Q: What does r2SCAN give for an O interstitial (O(i)) in orthorhombic YPtZn2 in Pmmn?
A: The binding energy of one added O atom is 3.86 eV, the volume that one added O atom takes up is 7.2 Å³ and the change of the cell's net moment with one O atom added is 0.00 μB.